When the BaO4S (100) surface [No. 62] (13.3 Å thin film) is calculated with optB88-vdW (remark: doubtful), the computed band gap is 5.16 eV. When the MnMoV2 (110) surface [No. 216] (4.2 Å thin film) is calculated with r²SCAN, the mean distance to the nearest neighbour is 2.351 Å, the distance between the film's outermost nuclei is 2.170 Å and the shortest distance between two atoms is 2.277 Å. When the O4SiSr2 (010) surface [No. 70] (5.1 Å thin film) is calculated with HSE, the computed band gap is 4.05 eV. We ran BEEF-vdW on a Sn atom occupying a Ga lattice site in C2GaPZr4 [No. 187] (1 in every 4 substituted) and found that its substitution energy is -0.44 eV. When the CHfNZr (100) surface [No. 119] (9.2 Å thin film) is calculated with r2SCAN+SOC, the density of states within about 0.2 eV of the Fermi level is 0.158 states/eV per atom. We ran r2SCAN+rVV10 on Mn3Re3Cd2Ge4 [Cmmm] and found that its formation energy is 0.16 eV/atom. We ran HSE on the Cd2MgTe3 (110) surface [No. 36] (4.5 Å thin film) and found that its computed smallest direct gap is 3.291 eV. We ran r²SCAN on LaPSc [No. 139] and found that its density of states within about 0.4 eV of the Fermi level is 1.113 states/eV per atom.